DFT results

amorphous HfO<sub>2</sub> surface at a coverage of 6.7 OH per nm², surface Hf atom (bonded to 6 O and H; 3.3 Å below the adsorbate-free surface's top heavy atom) beside intact adsorbed SiH3(NiPr2), coverage = 0.84/nm2 by r²SCAN ΔSCF on r²SCAN+rVV10 geometries (remark: its lab check passed, but had no case like this; one small patch, and a learned potential made the glass; less sure for a transition metal in a compound) -> XPS chemical shift of Hf 4f7/2 from the substrate component 0.20 eV, initial-state contribution to the substrate-referenced hafnium 4f7/2 binding-energy shift 0.18 eV, final-state contribution to the Hf 4f7/2 core-level shift relative to the substrate peak 0.02 eV